Calculated properties

| Compound | Symmetry | Case | Method | Remark | Result |
|---|---|---|---|---|---|
| interstitial Cu in amorphous HfSiO4 | - | charge state +1, averaged over the lowest-energy site in each cell | DFT (r2SCAN) | a learned potential made the glass | Bader charge of Cu 0.74 e; net spin moment 0 μB |
| interstitial Cu in amorphous W39Si23N38 | - | seeded in the largest open-volume sites and relaxed, site-averaged | DFT (r2SCAN) | a learned potential made the glass | Bader charge of Cu (at rest) 0.28 e; Bader volume of Cu (at rest) 13.1 Å³; magnetic moment of Cu (at rest) 0.0 μB; distance from Cu to its nearest atom (at rest) 2.02 Å |
| clean Cu(111) | - | surface Cu atom (bonded to 9 Cu, and to Br of the adsorbate; level with the adsorbate-free surface's top heavy atom; one of 3 alike) beside reacted BrF3 (split into Br (on Cu) and 3 × F (on Cu)), 1.14 nm⁻² coverage | r2SCAN on r2SCAN+rVV10 geometries | other products may be lower | Bader charge of Cu (ground state) 0.11 e; Bader charge of Cu (with the core hole, counting its charge) 0.61 e; range of the initial-state Cu 2p3/2 shifts over the like atoms (highest less lowest) 0.06 eV |
| interstitial Cu in amorphous Al2SiO5 | - | 0 charge state, average over supercells | DFT (r2SCAN) | a learned potential made the glass | Bader charge of Cu (at the start of migration) 0.14 e; net spin moment (at the start of migration) 1 μB; distance from Cu to its nearest atom (at the start of migration) 1.95 Å; strain energy of the glass (at the start of migration) 0.80 eV |
| interstitial Cu in amorphous W50Si20N30 | - | seeded in the largest open-volume sites and relaxed, site-averaged | DFT (r2SCAN) | a learned potential made the glass | Bader charge of Cu (at the easiest hop's saddle) -0.05 e; Bader volume of Cu (at the easiest hop's saddle) 11.5 Å³; magnetic moment of Cu (at the easiest hop's saddle) 0.0 μB; distance from Cu to its nearest atom (at the easiest hop's saddle) 2.11 Å |
| single Cu impurity in carbon-doped silicon oxide (SiCOH) with 25% CH2 bridging | - | charge state 0, averaged over the lowest-energy site in each cell | DFT (r2SCAN) | the glass is a bond-switching model | Bader charge of Cu 0.64 e; net spin moment 1 μB |
| single Cu atom on S-deficient freestanding monolayer 1T-SnS2, one S atom removed from the top surface | - | initial adsorption site, atom arriving from below | r2SCAN+rVV10 | - | Bader charge of Cu 0.47 e; Hirshfeld moment of Cu 0.04 μB; net spin moment 1 μB; shortest Cu-S distance 2.18 Å; shortest Cu-Sn distance 2.64 Å |
| tungsten disilicide | No. 139 | point defect Cu_i | DFT (r2SCAN) | - | Bader charge of Cu -1.93 e; magnetic moment of Cu 0.0 μB; relaxation volume 16.5 Å³; shortest Cu-Si distance 2.09 Å; shortest Cu-W distance 2.58 Å |
| interstitial Cu in amorphous In2O3 | - | charge state +2, averaged over the lowest-energy site in each cell | DFT (r2SCAN) | a learned potential made the glass | Bader charge of Cu 1.10 e; net spin moment 1 μB |
| single Cu atom on Te-deficient freestanding monolayer 1H-MoTe2, one Te atom removed from the top surface | - | at the site where it settles coming from above | r2SCAN+rVV10 | - | Bader charge of Cu -0.10 e; Hirshfeld moment of Cu 0.11 μB; net spin moment 1 μB; shortest Cu-Mo distance 2.56 Å |
| interstitial Cu in amorphous Ta50N32O18 | - | seeded in the largest open-volume sites and relaxed, site-averaged | DFT (r2SCAN) | a learned potential made the glass | Bader charge of Cu (at the easiest hop's saddle) 0.29 e; Bader volume of Cu (at the easiest hop's saddle) 14.0 Å³; magnetic moment of Cu (at the easiest hop's saddle) 0.0 μB; distance from Cu to its nearest atom (at the easiest hop's saddle) 2.06 Å |
| monoclinic HfO2 | P21/c | interstitial Cu, charge -1, atom: Cu with 4 O at 1.95 to 2.38 Å and 5 Hf at 2.54 to 2.81 Å, part of the defect | DFT (r2SCAN) | - | Bader charge of Cu (ground state) -0.03 e |
| titanium nitride | No. 225 | vacancy-mediated migration of Cu, substituting for N, as a complex with a vacant N site | DFT (r2SCAN) | - | Bader charge of Cu (at the transition state) -0.82 e; magnetic moment of Cu (at the transition state) 0.0 μB; relaxation volume (at the transition state) 14.7 Å³; shortest Cu-N distance (at the transition state) 1.89 Å; shortest Cu-Ti distance (at the transition state) 2.28 Å |
| zirconium diboride | No. 191 | vacancy-mediated migration of Cu, substituting for Zr, as a complex with a vacant Zr site | DFT (r2SCAN) | - | Bader charge of Cu (in the lowest state) 0.35 e; magnetic moment of Cu (in the lowest state) 0.0 μB; relaxation volume (in the lowest state) -5.2 Å³; shortest Cu-B distance (in the lowest state) 2.15 Å |
| single Cu interstitial in low-density amorphous SiO2 | - | charge state +1, averaged over the lowest-energy site in each cell | DFT (r2SCAN) | the glass is a bond-switching model | Bader charge of Cu 0.74 e; net spin moment 0 μB |
| an extra Cu atom in amorphous CaMgSi2O6 | - | charge 0, mean over cells | DFT (r2SCAN) | a learned potential made the glass | Bader charge of Cu (at the transition state of migration) 0.25 e; net spin moment (at the transition state of migration) 1 μB; distance from Cu to its nearest atom (at the transition state of migration) 2.01 Å; strain energy of the glass (at the transition state of migration) 1.18 eV |